First-principles data

rev-vdW-DF2 run on H2 adsorbed on Al-terminated Al3Ta(110) precovered with 6.5 I per nm², 1.4 nm² cell (remark: the layer has a lower arrangement that the search missed) finished: H–H bond length in the adsorbate = 0.75 Å